1. tetragonal In$_2$PbTe (I$\bar{4}$2d, no. 122), temperature: 300, mass of: Pb, mass: 118.7: Boltzmann equation in r²SCAN+rVV10, with Pb's mass set to 118.7 mean fractional linewidth ⟨Γ/ω⟩ at T = 300 K from the phonon BTE (r2SCAN, one element assigned a different mass) 3.84 %, wave-like tunneling fraction of the lattice thermal conductivity at 300 K from the Boltzmann transport equation in r2SCAN with the mass of one element altered 7.17 %, four-phonon scattering fraction for heat-carrying modes at 300 K from the Boltzmann transport equation with r2SCAN and an altered atomic mass for one element 34.9 %, phonon mean free path at 50% cumulative lattice thermal conductivity at 300 K (BTE, r2SCAN, one element's mass changed) 31.6 nm